With r2SCAN+rVV10, we obtain for AgMnSe2 (I-42d) a formation energy of -0.44 eV per atom.

With r²SCAN, we obtain for Ni3Pd4H2 (I-4m2) a FM stabilisation energy against the most favourable competing order of -5 meV per magnetic atom.

Calculations on Li2Al3B10 (Cmmm) with PBE yield a mean atomic volume of 8.4 Å³/atom.

With r2SCAN+U, we obtain for VReF6 (R-3) a total magnetic moment per atom of 0.00 μB/atom.

With r2SCAN+U, we obtain for MnMo2O6 (Pnnm) a mean atomic volume of 11.4 Å³/atom.

Calculations on LiVN2 (Fdd2) with r2SCAN+rVV10 yield a volumetric mass density of 4.05 g/cm³ and an atomisation energy per atom of 5.01 eV per atom.

With r2SCAN+U, we obtain for ZnMn2OF4 (Imm2) a mean atomic volume of 12.3 Å³/atom.

Calculations on PbCo2(PO4)2(OH)2 (C2/m) with r2SCAN+U yield a mean atomic volume of 10.0 Å³/atom.

With r2SCAN+rVV10, we obtain for MnPd2Bi (Fm-3m) a mean atomic volume of 17.6 Å³/atom.

With PBEsol, we obtain for CoNi3H (Pm-3m) a max. atomic moment of 1.84 μB, a magnetic polarization J of 0.84 T, a Fermi-level spin polarization magnitude of 78 % and a FM stabilisation energy against the most favourable competing order of 42 meV per magnetic atom.

Calculations on Mg2HgAs2 (P3m1) with r2SCAN+rVV10 yield a volumetric mass density of 6.17 g/cm³, an energy above the lowest-energy combination of other phases of 96 meV/atom and an atomisation energy per atom of 2.53 eV per atom.

Calculations on ThTaON2 (Pnma) with r²SCAN yield a computed electronic band gap of 0.00 eV.